Computed values

InGaAl₂Se₆ (Cm), +2.4% biaxial strain in the (001) plane; GLLB-SC (remark: doubtful); directionally averaged hole effective mass (harmonic mean): 0.828 m₀
Al₄PSbAs₂ (I4̄), +0.8% biaxial strain in the (001) plane; PBEsol; E_strain: 0.923 meV atom⁻¹; mean in-plane stress σ_∥ (positive = tensile): 0.801 GPa